HSE gives B on C's site next to B on Si's site in 3C-SiC in F-43m (3C polytype, charge +1, spin 1/2, about Cs symmetry, nucleus: C with 4 Si at 1.88 to 1.90 Å, 3.09 Å from the atom with the most spin, mean of 2 alike) (remark: probably depends on the cell's size) a principal ¹³C hyperfine value (smallest in size) of 1.09 MHz, a principal ¹³C hyperfine value (middle in size) of 1.20 MHz, a principal ¹³C hyperfine value (largest in size) of 25.9 MHz and a core-polarization part of the isotropic ¹³C hyperfine coupling of -9.28 MHz.